DFT results

B2GP-PLYP-D3(BJ)//ωB97X-D3(BJ) predicts that the gas-phase dissociation As(SiMe3)Cl2 → As(SiMe3)Cl + Cl (remark: not checked against measurements) has a bond dissociation energy at 0 K of 3.20 eV.
r²SCAN ΔSCF predicts that the magnesium-magnesium pair (Mg_Si–Mg_Si) in quartz (SiO2) in P3221, trigonal (charge -2, atom: Mg with 5 O at 1.85 to 2.26 Å, part of the defect) (remark: such values missed their lab check, which had only other elements; the frozen core may make Mg's shifts 10 to 20% too large) has a core-level Mg 2p binding-energy shift (relative to Mg on Si's site at charge -2) of 1.75 eV, an initial-state part of the Mg 2p shift (relative to Mg on Si's site at charge -2) of 1.74 eV and a final-state (screening) part of the Mg 2p shift (relative to Mg on Si's site at charge -2) of 0.01 eV.
a collision-limit estimate on ωB97M(2)//PBE0-D3(BJ) predicts that the gas-phase reaction SiF3(OSiMe3) → SiF3 + OSiMe3 (remark: not checked against measurements) has a log10 of an upper bound on the high-pressure rate constant in s⁻¹ (200 °C) of -48.1, a log10 of an upper bound on the high-pressure rate constant in s⁻¹ (300 °C) of -36.3 and a log10 of an upper bound on the high-pressure rate constant in s⁻¹ (400 °C) of -28.0.
a collision-limit estimate on r²SCAN-D4//PBE0-D3(BJ) predicts that the gas-phase reaction [Ba(NEt2)2]2 → 2 Ba(NEt2)2 (remark: not checked against measurements) has a log10 of an upper bound on the high-pressure rate constant in s⁻¹ (200 °C) of 1.4, a log10 of an upper bound on the high-pressure rate constant in s⁻¹ (300 °C) of 4.9 and a log10 of an upper bound on the high-pressure rate constant in s⁻¹ (400 °C) of 7.4.
PBEsol on HSE06 geometries gives a C dangling bond (backed by three Si, a C adatom on the hollow site) (charge 0; spin moment 1 μB; 0.4 Å into the amorphous SiO2 from the interface at the Si face (0001) of 4H-SiC; nearest its centre are C at 0.0 Å, Si at 2.0 Å and Si at 2.0 Å) in a stack of SiO2 on the polar faces of 4H-SiC (model 3) (remark: atoms' shifts narrowly missed their lab check; one small model of the interface) an initial-state O 1s binding-energy shift caused by the defect (one atom 3.6 Å from the defect's centre) of -0.08 eV, an initial-state Si 2p binding-energy shift caused by the defect (mean over 3 atoms 3.7 Å from the defect's centre) of 0.00 eV and an initial-state C 1s binding-energy shift caused by the defect (mean over 2 atoms 3.8 Å from the defect's centre) of 0.01 eV.
rev-vdW-DF2//r²SCAN+rVV10 gives the reaction Hf(NEtMe)4 → C12H31HfN4* + H* (by C-H scission; Hf(NEtMe)4 = tetrakis(ethylmethylamido)hafnium) at a full inhibitor layer of bis(dimethylamino)dimethylsilane (bound by SiMe2(NMe2)2 → SiC6H17N2* + ½ H2; 1.9 per nm²), less one molecule per cell, on bare Ru(0001) (1.57 nm² cell) (remark: not checked against measurements) a transition-state energy (relative to the separated reactants) of -0.32 eV, an activation barrier (from the adsorbed state) of 0.86 eV, a shift of the transition-state energy by the inhibitor (inhibited less uninhibited surface, each at its best site) of 2.39 eV and a reaction energy (from the separated reactants to the adsorbed products) of -1.07 eV.
LC-ωPBE-D3(BJ)/SMD//B3LYP-D4 gives the Si-O bond-breaking step in wet etching of low-k SiCOH (modeled by the Si(CH3)3-OH cluster) by HF in water (with 3 extra water molecules treated explicitly, 1 mol L⁻¹ etchant, direct pathway involving no adduct) (remark: this method missed its lab check; the change with temperature is unreliable) a log10 of the Eyring rate per bond in s⁻¹ (80 °C, 1 mol/L of etchant) of -2.4.
HSE06 predicts that the gold interstitial (Au_i) in beta-Si3N4 (spin magnetic moments of 1 and 0 μB in charge states 0 and -1, respectively) (remark: such energies were too low in their lab check) has a vertical emission energy if radiative (electron capture at charge 0) of 1.44 eV, a vertical photoionization energy (electron release from charge -1) of 3.14 eV, a vertical emission energy if radiative (hole capture at charge -1) of 2.62 eV and a vertical photoionization energy (hole release from charge 0) of 4.33 eV.
LC-ωPBE-D3(BJ)/SMD//B3LYP-D4 gives the aqueous cleavage of the Ga-As bond of Ga(OH)2(H2O)-AsH2 (a cluster model of GaAs) by OH⁻ (1 further explicit water, etchant at 1 mol/L, an alternative to the lowest path found, hydrolysis) (remark: this method missed its lab check; the metal has fewer neighbors than in many solids, so may react far more easily than its film; the metal may hold too few waters; with so few waters the separated reactants lie too high, so the etchant seems too reactive; ωB97M-V's barriers on metals are below measured ones) a Gibbs energy barrier at 25 °C (largest rise from the reactants or any minimum reached first) of 107.9 kJ/mol.
PBEsol predicts that orthorhombic NiBi3 in Pnma, orthorhombic (r2SCAN-relaxed structure, b < a < c) (remark: without dispersion, so weakly bound layers or chains may lie too far apart) has a mean Fermi velocity of 4.53 ×10⁵ m/s.
r²SCAN+rVV10 gives the reconstructed hydroxylated (0001) surface of hexagonal La2O3 with 0.8 of its OH groups per nm² replaced by fluorine (periodic surface cell, 1.20 nm² in area) (remark: from a provisional projection) a mean F-La ICOHP (added F bonded to 3 La) of -2.60 eV and a mean F-La bond order ICOBI (added F bonded to 3 La) of 0.29.
r²SCAN-D4//ωB97X-D3(BJ) gives gaseous ZnMe(iBu) (name: isobutyl(methyl)zinc) (remark: not checked against measurements) an adiabatic ionization energy of 8.07 eV.
HISS gives an O vacancy in the interfacial region of orthorhombic Hf0.5Zr0.5O2(100) on amorphous SiO2 (5.0 Å into the amorphous SiO2 from interface 1, total charge +1, reaction: Si-H-Si → Si-Si + H on a nearby anion) (remark: one path at one site in one model; not checked against measurements) a forward barrier of 1.69 eV.
PBE0-D3(BJ)//ωB97X-D3(BJ) gives the gas-phase ion-pair formation e⁻ + InBr3(py) → InBr3⁻ + pyridine⁺ + e⁻ (py: pyridine) (remark: not checked against measurements) a thermochemical threshold energy at 0 K of 7.81 eV.
DD-PBE0 on HSE06 geometries gives Si on C's site next to a vacancy of C in 4H-SiC in P63mc (4H polytype, charge +1, spin 1/2, on the quasi-cubic site of C and the quasi-cubic site of C, about C1 symmetry, nucleus: Si with 3 C at 1.85 to 1.89 Å, 3.2 Å from the atom with the most spin) a net spin on the atom (in its Voronoi cell) of 0.163 electrons.
r²SCAN predicts that an O atom (bonded to 1 Ga and 2 Zn; 3.24 Å from the defect) at an O vacancy holding one H (charge -1; as H on metal; the missing O was bonded to 1 In, 2 Ga and 1 Zn; nearest metals Zn at 1.6 Å, In at 2.0 Å, Ga at 2.3 Å, In at 3.2 Å and Ga at 3.4 Å) in amorphous InGaZnO4 of low density (5.24 g/cm³) (remark: not checked against measurements; a learned potential made the glass; it may ionize in a larger cell; metals trap two of the electrons, and in HSE06 such forms are almost never as stable as charge +1; without the cell's charged background, about 0.2 eV higher per unit of positive charge; with the core hole its sign may differ) has an initial-state O 1s binding-energy shift (relative to its element's mean in the defect-free film) of -0.10 eV and an initial-state O 1s binding-energy shift (relative to the same atom without the defect) of -0.17 eV.